Formula & Space group & Theory & Result \\
\hline
trigonal Hf₄Sb₂AsP & P-3m1 & r2SCAN & C33 206.5 GPa; C44 115.6 GPa; isotropic Poisson ratio (VRH) 0.264; isotropic aggregate VP 4.557 km s⁻¹; S-wave velocity of the polycrystalline material 2.580 km s⁻¹; Debye temperature from elastic wave velocities 309.1 K \\
tetragonal LaNb₂Al₄ & I4/mmm & r2SCAN & C33 154.4 GPa; C44 46.10 GPa; isotropic Poisson ratio (VRH) 0.266; isotropic aggregate VP 5.876 km s⁻¹; S-wave velocity of the polycrystalline material 3.321 km s⁻¹; Debye temperature from elastic wave velocities 409.2 K \\
AgZnIn2 & R-3m & PBEsol & C33 134.1 GPa; C44 31.53 GPa; isotropic Poisson ratio (VRH) 0.376; isotropic aggregate VP 3.241 km s⁻¹; S-wave velocity of the polycrystalline material 1.446 km s⁻¹; Debye temperature from elastic wave velocities 178.8 K \\
Ta2SiSeTe & P3m1 & rev-vdW-DF2 & C33 66.76 GPa; C44 18.37 GPa; isotropic Poisson ratio (VRH) 0.250 \\